Computed values

inyoite (CaB3O3(OH)5·4H2O) by r2SCANh → elastic constant C33 50.6 GPa, elastic constant C44 19.5 GPa, elastic constant C66 13.6 GPa
rock-salt FLi by PBE+D3 → electronic permittivity 2.06 [lab value: electronic permittivity 1.92 (rocksalt, long-wavelength electronic)]
CuGeLa3Se7 (P6_3, hexagonal) by r2SCAN0 → formation energy -1.79 eV per atom
spinel CoCr2O4 (Fd-3m, cubic) by optB88-vdW → net magnetic moment 0.00 μB per atom [lab value: saturation moment per atom 0.0257 μB (spinel)]